Calculated properties

Formula & Space group & Case & Theory & Remark & Principal ¹¹⁵In hyperfine value (smallest in size) [MHz] & Principal ¹¹⁵In hyperfine value (middle in size) [MHz] & Principal ¹¹⁵In hyperfine value (largest in size) [MHz] \\
\hline
zinc-blende InP & F-43m & point defect In_P, charge -1, spin 1/2, about Cs symmetry, nucleus: In with 4 P at 2.55 to 2.56 Å, 6.51 Å from the atom with the most spin, mean of 2 alike & HSE06 hybrid DFT & the isotropic part lacks core polarization & 63.6 & 65.0 & 84.8 \\